First-principles data

compound & space group & theory & remark & mixing enthalpy with respect to R3c ZnTiO$_3$ and R3c ZnGeO$_3$ [meV per atom] \\
\hline
Zn$_2$TiGeO$_6$ & R3 & DFT-LDA & doubtful: it includes the strain energy of another functional's geometry & -7.106 \\